Calculated properties

When tetragonal AuHfZr$_{2}$ in P4/mmm, No. 123 is calculated with DFT (PBEsol), the E$_{form}$ is -0.33 eV/atom.
When cubic ScZn$_{2}$ in Fd-3m, No. 227 is calculated with PET-MAD-S 1.6 (machine-learned potential), the E$_{form}$ is -0.41 eV/atom.
When CaNiAuSi2 in I-4m2 is calculated with hybrid DFT (HSE06), the E$_{form}$ is -0.48 eV/atom.
When HfSnO4 in Cmmm is calculated with hybrid DFT (HSE06) (remark: doubtful: it includes the strain energy of another functional's geometry), the E$_{form}$ is -2.73 eV/atom.
We ran hybrid DFT (HSE06) on Ag4Zn2Al in I4/mmm (remark: doubtful: it includes the strain energy of another functional's geometry) and found that its E$_{form}$ is 0.01 eV/atom.
When orthorhombic MoN$_{5}$Nb$_{4}$ in Amm2, No. 38 is calculated with hybrid DFT (HSE06) (remark: doubtful: it includes the strain energy of another functional's geometry), the E$_{form}$ is -1.10 eV/atom.
We ran DFT (PBEsol) on triclinic Br$_{2}$I$_{4}$InRb$_{2}$Sc in P-1, No. 2 and found that its E$_{form}$ is -1.47 eV/atom.
When tetragonal AgCsSi$_{2}$ in P4$_{2}$/mmc, No. 131 is calculated with DFT (PBEsol), the E$_{form}$ is 0.58 eV/atom.
We ran DFT (PBEsol) on triclinic AlAuGaMg$_{4}$Pt$_{3}$ in P1, No. 1 and found that its E$_{form}$ is -0.72 eV/atom.
When rhombohedral Mn$_{3}$SiV$_{2}$ in R-3m, No. 166 is calculated with WC (remark: doubtful: it includes the strain energy of another functional's geometry), the E$_{form}$ is -0.25 eV/atom.
When rhombohedral Cd$_{4}$S$_{3}$Se$_{2}$Zn in R3m, No. 160 is calculated with r²SCAN+SOC, the E$_{form}$ is -0.81 eV/atom.
When hexagonal Cu$_{2}$Na$_{2}$SeTe in P-6m2, No. 187 is calculated with r²SCAN+D3(BJ) (remark: doubtful: it includes the strain energy of another functional's geometry), the E$_{form}$ is -0.63 eV/atom.
When hexagonal In$_{2}$Mg$_{6}$Ru in P-62m, No. 189 is calculated with MS1, the E$_{form}$ is -0.09 eV/atom.
When Rb2ScGaBr6 in R-3 is calculated with vdW-DF3-opt1, the E$_{form}$ is -1.81 eV/atom.
We ran hybrid DFT (HSE06) on TaTiW2 in Imm2 (remark: doubtful: it includes the strain energy of another functional's geometry) and found that its E$_{form}$ is -0.04 eV/atom.
When tetragonal GeTe$_{3}$ in P4/mmm, No. 123 is calculated with MS-PBEl, the E$_{form}$ is 0.03 eV/atom.